[DD-RSH-CAM] InSiCN (P3m1, #156): computed band gap = 2.74 eV
[r2SCAN] Cs3Rb2CuSb2 (R-3m, #166), applied [0001]–[11-20] shear of +4.5%: mean distance to the nearest neighbour = 3.287 Å, shortest distance from Cs to its first shell of neighbours = 3.694 Å, longest distance from Cs to its first shell of neighbours = 4.648 Å
[HSE06] W2Al2S7O (Imm2, #44): formation energy = -0.78 eV/atom
[PBEsol] KScS2 (R-3m, #166): static dielectric constant = 14.2
[DD-r²SCANH] 2H-tungsten(IV) selenide: computed band gap = 1.44 eV; vs measured: band gap = 1.2 eV (layer-type)
[HSE06] SrCd4 (I4/mmm): lowest optical phonon at the zone centre (negative if imaginary) = 51.66 cm⁻¹
[MACE-MPA-0 (machine-learned potential)] ScPtPd2 (P4/mmm, #123): volume = 16.3 Å³/atom
[r2SCAN] Sr2PtAl (R3m, #160), uniaxially strained by +2% along [11-20] (remark: doubtful): energy relative to the unstrained cell = 1.457 meV/atom